Calculated properties

Compound, Space group, System, Functional, Remark, Result
Al2MgO4 spinel, Fd-3m, interstitial Ni atom, r²SCAN, -, "net atomic charge of Ni from Bader analysis, defect charge state +4 1.52 e; net atomic charge of Ni from Bader analysis, defect charge state +3 1.35 e; net atomic charge of Ni from Bader analysis, defect charge state +2 1.20 e; net atomic charge of Ni from Bader analysis, defect charge state +1 0.62 e; net atomic charge of Ni from Bader analysis, defect charge state 0 -0.19 e; net atomic charge of Ni from Bader analysis, defect charge state -2 -1.36 e"
luzonite AlAs4Ga3, P-43m, "Ni on the Al site, ordered phase of the alloy", r²SCAN, -, "net atomic charge of Ni from Bader analysis, defect charge state 0 0.37 e; net atomic charge of Ni from Bader analysis, defect charge state -1 0.37 e; net atomic charge of Ni from Bader analysis, defect charge state -2 0.19 e"
rhombohedral BaO3Ti, R3m, Ni on the Ba site, r²SCAN, this charge state isn't settled, "net atomic charge of Ni from Bader analysis, defect charge state 0 1.22 e"